[r2SCAN meta-GGA] CrTiSr2O6 [Fm-3m], neutral interstitial lithium (Li_i), 40-atom supercell: electronic DOS in a window of about ±0.4 eV centered on the Fermi energy = 0.265 states/eV per atom, spin polarization near EF = 99.97 %, net spin magnetic moment per cell = 9 μB, maximum atom-resolved spin moment = 2.187 μB
[DFT (PBEsol)] Y2MnS4 [Cmc21], neutral S vacancy (site 3 of 4), 28-atom cell (remark: not the ground state): electronic DOS in a window of about ±0.4 eV centered on the Fermi energy = 0.142 states/eV per atom, spin polarization near EF = -67.75 %, net spin magnetic moment per cell = 18 μB, maximum atom-resolved spin moment = 4.183 μB
[r2SCAN+rVV10] VTa2TiSi8 [C2], neutral vacant silicon site (Va_Si) (next to 4 Si, 2 Ta and 2 V), 36-atom supercell: electronic DOS in a window of about ±0.4 eV centered on the Fermi energy = 0.381 states/eV per atom
[HSE06 hybrid DFT] Al7GaLa2 [P4mm], yttrium atom occupying a lanthanum lattice site (Y_La) (next to 12 Al and 4 Ga), site fraction 1/8: electronic DOS in a window of about ±0.4 eV centered on the Fermi energy = 0.376 states/eV per atom
[DFT (PBEsol)] Co2Yb [Fd-3m], neutral vacant cobalt site (Va_Co), 24-atom supercell (remark: doubtful): electronic DOS in a window of about ±0.4 eV centered on the Fermi energy = 2.961 states/eV per atom, net spin magnetic moment per cell = 19.75 μB
[DFT (PBEsol)] NbMoVS6, neutral vacant sulfur site (Va_S) (next to 1 Nb and 2 V) in a sheet, 27-atom supercell (remark: doubtful: the moment doesn't fit the electron count, so bands are partly filled on this k-mesh): electronic DOS in a window of about ±0.4 eV centered on the Fermi energy = 0.387 states/eV per atom, spin polarization near EF = -1.72 %, net spin magnetic moment per cell = 1.462 μB, maximum atom-resolved spin moment = 0.299 μB
[DFT (PBEsol)] PdPtGe [P63mc], neutral Pd vacancy, 36-atom cell: electronic DOS in a window of about ±0.4 eV centered on the Fermi energy = 0.355 states/eV per atom
[r2SCAN meta-GGA] AuAg2Ni9C3 [P-3m1]: electronic DOS in a window of about ±0.4 eV centered on the Fermi energy = 0.766 states/eV per atom, spin polarization near EF = -11.63 %, maximum atom-resolved spin moment = 0.297 μB